DFT results

transition-state theory on optB88-vdW//r²SCAN+rVV10 predicts that Mo(CO)6 adsorbed on a full inhibitor layer of HCOOH (bound by HCOOH + OH* → CHO2* + H2O; 4.5 per nm²), less one molecule per cell, on a-Al$_2$O$_3$ slab with 7.2 surface OH per nm² (simulation cell cross-section 1.11 nm²) (remark: not checked against measurements; one patch of a glass that a learned potential made; the slab has a lower form; with estimated vibrations) has a Arrhenius activation energy of molecular desorption (250 °C) of 0.70 eV, a log10 of the rate constant of molecular desorption in s⁻¹ (150 °C) of 8.1, a log10 of the rate constant of molecular desorption in s⁻¹ (250 °C) of 9.7 and a log10 of the rate constant of molecular desorption in s⁻¹ (350 °C) of 10.8.

transition-state theory on optB88-vdW//r²SCAN+rVV10 gives NH3 adsorbed on a full inhibitor layer of (dimethylamino)trimethylsilane (bound by SiMe3(NMe2) + H* → SiC3H9* + C2H7N; 2.8 per nm²) on a-SiO$_2$ slab with 4.1 surface OH per nm² (simulation cell cross-section 1.45 nm²) (remark: r2SCAN+rVV10 missed its lab check on layers' densities and losses; one patch of a glass that a learned potential made; the slab has a lower form) a Arrhenius activation energy of molecular desorption (250 °C) of 0.27 eV, a log10 of the rate constant of molecular desorption in s⁻¹ (150 °C) of 11.7, a log10 of the rate constant of molecular desorption in s⁻¹ (250 °C) of 12.3, a log10 of the rate constant of molecular desorption in s⁻¹ (350 °C) of 12.7 and a log10 of the rate constant of molecular desorption in s⁻¹ (450 °C) of 13.0.

transition-state theory on rev-vdW-DF2//r²SCAN+rVV10 gives tetrakis(ethylmethylamido)hafnium adsorbed on beta-Si$_3$N$_4$ (0001) with 6.0 OH and 6.0 NH groups per nm² (simulation cell cross-section 1.50 nm²) (remark: not checked against measurements; the slab has a lower form) a Arrhenius activation energy of molecular desorption (250 °C) of 0.92 eV, a log10 of the rate constant of molecular desorption in s⁻¹ (150 °C) of 9.3, a log10 of the rate constant of molecular desorption in s⁻¹ (250 °C) of 11.5 and a log10 of the rate constant of molecular desorption in s⁻¹ (350 °C) of 12.9.

transition-state theory on optB88-vdW//r²SCAN+rVV10 predicts that MoCl5 adsorbed on a full inhibitor layer of iodoethane (bound by EtI → C2H4* + I* + ½ H2; 2.7 per nm²), less one molecule per cell, on bare W(110) (1.48 nm² cell) (remark: not checked against measurements; the inhibitors move aside, over an unknown barrier; the reference layer relaxed to a lower form; with estimated vibrations) has a Arrhenius activation energy of molecular desorption (400 °C) of 5.34 eV, a log10 of the rate constant of molecular desorption in s⁻¹ (250 °C) of -32.8, a log10 of the rate constant of molecular desorption in s⁻¹ (400 °C) of -21.3 and a log10 of the rate constant of molecular desorption in s⁻¹ (550 °C) of -14.1.

transition-state theory on r²SCAN+rVV10 predicts that MoF6 adsorbed on Ru(0001) + (2×2)-O_hcp at θ = 1/4 (simulation cell cross-section 1.01 nm²) (remark: not checked against measurements) has a Arrhenius activation energy of molecular desorption (250 °C) of 1.19 eV, a log10 of the prefactor of molecular desorption in s⁻¹ (250 °C) of 16.7, a log10 of the rate constant of molecular desorption in s⁻¹ (150 °C) of 2.5, a log10 of the rate constant of molecular desorption in s⁻¹ (250 °C) of 5.3, a log10 of the rate constant of molecular desorption in s⁻¹ (350 °C) of 7.1 and a log10 of the rate constant of molecular desorption in s⁻¹ (450 °C) of 8.4.